non-crystalline In-Ga oxide of metal composition In:Ga = 1:5, Ga atom (bonded to 4 O; 3.14 Å from the defect) at an O vacancy (charge +2; the missing O was bonded to 4 Ga; nearest metals Ga at 2.2 Å, Ga at 2.3 Å, Ga at 3.1 Å, Ga at 3.1 Å and Ga at 3.1 Å) / DFT-r2SCAN (remark: such values missed their lab check; a learned potential made the glass; includes a lasting rearrangement of the glass) / C_Q(⁷¹Ga) 31.0 MHz / electric field gradient asymmetry parameter 0.54
hydroxylated rutile SnO2(110), with 4.7 terminal OH and 4.7 bridging OH per nm², reaction O-H* + O-Sn(OMe)3* → (O)2Sn(OMe)2* + MeOH (later ligand exchange; following O-H* + Sn(OMe)4 → O-Sn(OMe)3* + MeOH; the grafted Sn is bonded to one O and one OH of the surface), 1.29 nm² cell / transition-state theory on rev-vdW-DF2//r²SCAN+rVV10 (remark: r2SCAN+rVV10 missed its lab check on barriers; a lower path may exist; sensitive to the slab's thickness; the products lie above the transition state; the starting surface has a lower form) / base-10 logarithm of the barrier-crossing rate constant in s⁻¹ at 100 °C 7.6 / base-10 logarithm of the barrier-crossing rate constant in s⁻¹ at 200 °C 8.7 / base-10 logarithm of the barrier-crossing rate constant in s⁻¹ at 300 °C 9.4 / base-10 logarithm of the barrier-crossing rate constant in s⁻¹ at 400 °C 9.9
α-Al2O3 in R-3c, C on O's site next to Zn on Al's site, charge 0, spin 1/2, about C1 symmetry, nucleus: Zn with 4 O at 1.93 to 2.11 Å, part of the defect, 2.46 Å from the atom with the most spin / r²SCAN on HSE06 geometries (remark: this charge is never the stable one; the isotropic part lacks core polarization) / a_iso(⁶⁷Zn) -2.54 MHz / Zn-67 anisotropic HFCC A_dip (A∥ = A_iso + 2A_dip) 3.80 MHz
SiH2I adsorbed on Si-terminated tetragonal WSi2(112) precovered with 4.8 CH3 per nm², 1.24 nm² cell / r²SCAN+rVV10//rev-vdW-DF2 (remark: the same calculation in rev-vdW-DF2 missed its lab check on clean surfaces; the surface itself rearranges) / formation energy relative to SiH4(g), HI(g) and H2(g) -1.24 eV
hexagonal lanthana, Si_La, N↑ − N↓ equivalent to 0 μB at q = +1 and 1 μB at q = 0 / DD-r²SCAN (remark: one charge is never the lowest (negative U); depends on the cell's size) / configuration-coordinate difference ΔQ between the q = +1 and q = 0 equilibrium geometries 3.19 amu^½ Å / maximum displacement of any atom between the q = +1 and q = 0 geometries 0.17 Å
non-crystalline In-Ga oxide of metal composition In:Ga = 1:2, O atom (neighbours Ga at 1.86 Å (which has 4 O), Ga at 1.87 Å (5 O), Ga at 1.91 Å (4 O); 3.06 Å from the defect) at an O vacancy (charge +2; the missing O was bonded to 2 Ga; nearest metals Ga at 1.9 Å, Ga at 2.7 Å, Ga at 2.8 Å, In at 2.8 Å and Ga at 3.1 Å) / HSE06 ΔSCF on r²SCAN geometries (remark: not checked against measurements; a learned potential made the glass; without the cell's charged background, about 0.2 eV higher per unit of positive charge) / O 1s core-level shift (CLS) from the mean O binding energy in the pristine film 0.54 eV
Ga–N bond-breaking step in the wet etching of GaN (modeled by the Ga(OH)2(H2O)-NHGa(OH)2(H2O) cluster) by CH3COOH(aq), 3 additional explicit waters, etchant concentration 1 mol/L, via initial coordination of the entering group to the metal / ωB97M-V/SMD//B3LYP-D4 (remark: this method missed its lab check; the change with temperature is unreliable; the metal has fewer neighbors than in many solids, so may react far more easily than its film; the metal may hold too few waters; ωB97M-V's barriers on metals are below measured ones; forms with a further bridge, which can be much lower, were left out) / maximum Gibbs energy rise from the reactants or any minimum to a later transition state at 80 °C 55.8 kJ/mol / log₁₀(k_TST/s⁻¹) per bond (80 °C, [etchant] = 1 M) 4.6
4H-silicon carbide, Sc_Si–P_Si pair, most stable geometry for each charge state / DFT-HSE06 (remark: not checked against measurements) / hydrostatic strain-induced shift in formation energy for charge state q = +1 at ΔV/V = -1.5%, with EF at the valence band maximum 139 meV / hydrostatic strain-induced shift in formation energy for charge state q = +1 at ΔV/V = +1.5%, with EF at the valence band maximum -137 meV / ΔE_form (-2% biaxial strain, (001) plane, q = +1, EF at VBM) 508 meV / ΔE_form (+2% biaxial strain, (001) plane, q = +1, EF at VBM) -368 meV / strain-induced shift in formation energy for the lowest-energy defect orientation, uniaxial stress along [100], -1% strain, q = +1, EF = E_VBM 131 meV / strain-induced shift in formation energy for the lowest-energy defect orientation, uniaxial stress along [100], +1% strain, q = +1, EF = E_VBM -81 meV
β-gallium(III) oxide in C2/m, P_O, O site in a shell of 4 Ga, mean radius 2.01 Å, charge states +5 and +4 with net moments of 0 μB and 1 μB respectively / DFT-HSE06 (remark: it has rearranged away from the named sites; the same atoms are lower as another defect; one charge is never the lowest (negative U); an unsure charge correction; the host also self-traps holes; such energies were too low in their lab check) / photon energy of vertical emission on hole capture at charge +4, if radiative 0.54 eV
Li diffusing along the Σ11 (113)[1-10] STGB of fcc Rh / RPBE (remark: the same calculation in r2SCAN missed its lab check) / energy of Li in the substitutional position above its ground-state configuration there 0.00 eV / relative energy of the substitutional Li–vacancy pair on Rh sites, referenced to the most stable Li state there 1.20 eV / excess energy of interstitial or interstitialcy Li over the most favorable Li state there 1.45 eV
C in Fd-3m, W on C's site, charge +1, spin 1/2, about D2d symmetry, nucleus: C with 3 C at 1.50 to 1.52 Å and 1 W at 1.86 Å, 1.86 Å from the atom with the most spin, mean of 4 alike / DFT-HSE06 / A(¹³C) principal value (smallest in magnitude) -13.6 MHz / intermediate-magnitude principal value of the ¹³C hyperfine tensor -14.4 MHz / largest-magnitude principal value of the ¹³C hyperfine tensor -16.0 MHz / part of the ¹³C hyperfine constant a_iso due to core-electron spin polarization 2.65 MHz
Ru(PF3)5 on Ru(0001) with 5.0 preadsorbed O atoms per nm², A = 1.59 nm² / RPBE//rev-vdW-DF2 (remark: the same calculation in rev-vdW-DF2 missed its lab check on clean surfaces) / adsorption energy ΔE_ads (exothermic negative) 0.43 eV / ΔΔE_ads vs. clean surface (positive = weaker binding) 0.01 eV
reaction Co(Me-amd)2(g) + 2 Al(CH3)3(g) → Co(s) + 2 Al(Me-amd)(CH3)2(g) + C2H6(g), Me-amd: N,N'-dimethylacetamidinate / optB88-vdW//rev-vdW-DF2 (remark: this method missed its lab check, putting depositions too far uphill) / electronic contribution to the reaction energy -4.71 eV / ΔG_rxn (200 °C, each gas at 1 bar) -4.17 eV / ΔG_rxn (300 °C, each gas at 1 bar) -4.09 eV / ΔG_rxn (400 °C, each gas at 1 bar) -4.00 eV
fluorinated monoclinic HfO2 (001) bearing 7.6 bridge-bonded F/nm², then modified by 0.9/nm² substitutions of 2 F for an O, recoil ejection of HfF from the surface, HfF with its bridging ligands kicked collectively along the outward normal, 5 Hf–O + 1 Hf–F + 1 F–Hf bonds to the surface, Hf depth 2.23 Å below the top atom, cell area 1.06 nm², 0 K / DFT-r2SCAN (remark: on a coarse k-mesh that may miss the band edges) / calculated slab band gap before the recoil 4.77 eV
cubic indium phosphide in F-43m, In_P, most stable geometry for each charge state / DFT-HSE06 (remark: the spin is unsure) / minimum principal component of the elastic dipole tensor for q = 0 (positive = expansive) 6.0 eV / second-largest principal component of the elastic dipole tensor for charge state 0 (positive if the defect expands the lattice) 7.2 eV / maximum eigenvalue of the elastic dipole tensor Pij for q = 0 (positive = expansive) 11.8 eV
the reaction Co(CH2CHCH2)(CO)3(g) + 2 SiH2Cl2(g) → CoSi2(s) + 3/2 C2H2(g) + 3 CO(g) + H2(g) + 4 HCl(g) / optB88-vdW//rev-vdW-DF2 (remark: this method missed its lab check, putting depositions too far uphill) / electronic contribution to the reaction energy 7.63 eV / ΔG_rxn (200 °C, each gas at 1 bar) 2.94 eV / ΔG_rxn (300 °C, each gas at 1 bar) 2.09 eV / ΔG_rxn (400 °C, each gas at 1 bar) 1.22 eV